First-principles data

Calculations on orthorhombic TiPtSi (Pnma) with r²SCAN+rVV10 yield a theoretical band gap of 0.00 eV. Calculations on orthorhombic Ba2Sr3Pd (Immm) with PET-OMAD-S (machine-learned potential) yield a shear modulus (Hill average) of 8.65 GPa, a Young's modulus (Hill average) of 21.09 GPa, a Poisson's ratio (Hill average) of 0.219, a longitudinal speed of sound in a polycrystal of 2.528 km/s, a transverse speed of sound in a polycrystal of 1.516 km/s and an elastic Debye temperature of 138.0 K. With MS-B86bl, we obtain for orthorhombic MnIrRhSn (Pmmm) (remark: not the ground state) an energy of formation of -0.37 eV/atom. Calculations on tetragonal Sr4GeTe5 (I4/mmm) with r2SCAN meta-GGA (remark: without LO-TO splitting) yield a top optical phonon of 155 cm-1.